First-principles data

ordered ZnSiSb0.5As1.5 (C2), iron-on-zinc substitution; r2SCAN with HSE06 band edges; ZPL energy for hole capture by the -1 charge state 0.94 eV; E_rel (h⁺ capture at q = -1) 0.09 eV; PL peak position for radiative hole capture by the -1 charge state 0.85 eV; full width at half maximum of the emission band at 300 K for hole capture at charge -1 0.16 eV
Pt2CuF12(011) surface (P-1), top layer F, then F and F; r2SCAN+rVV10; Δz of surface F (positive away from the slab center) -0.04 Å
SnNiY(001) surface (Pnma), top layer Y, then NiSn; r2SCAN; Δz of surface Y (positive away from the slab center) -0.30 Å
RhEuSr3O6(02-21) surface (R-3c), top layer O (out of SrEuO2), then O, Sr2Rh, O, O and SrEuO2, from the bulk band edges; HSE06; E_vac − E_VBM 5.37 eV